Calculated properties

Crystal & Space group & Theory & Bulk modulus B [GPa] \\
\hline
rhombohedral As$_{3}$Cd$_{2}$KMg$_{2}$ & R$\bar{3}$m & PET-MAD-S 1.6 (machine-learned potential) & 40 \\
SrAg2Zn2 & P4/nmm & PET-OMat-S (machine-learned potential) & 49 \\